[DFT-PBEsol] β-Si₃N₄(0001) functionalized with NH₂ at 6.0/nm² and NH at 6.0/nm², band of the bend of NH bonded to two Si (the higher in wavenumber of 2 such; one mode per cell) at the reacting site before the step N-H* + Ru(EtCp)(dmpd) → N-Ru(EtCp)* + Hdmpd (dmpd = 2,4-dimethylpentadienyl), 1.5 nm² cell (remark: not checked against measurements; rough, from few k-points): IIR per cell (in-plane, x + y) = 190 km/mol
[HSE06 ΔSCF on r²SCAN+rVV10 geometries] AlN(10-10), with one NH2 on each top Al and one H on each top N, W atom (bonded to 6 F, and to N of the surface) of intact adsorbed WF6, coverage 1.08 per nm² (remark: not checked against measurements; at best metastable, as a reacted form is lower; a bond of the surface opens; less sure, as electrons probably drifted into a level that the hole pulls down; less sure for a transition metal in a compound): shift in W 4f7/2 core ionisation energy relative to tungsten attached to 6 F in WF₆ gas = -5.51 eV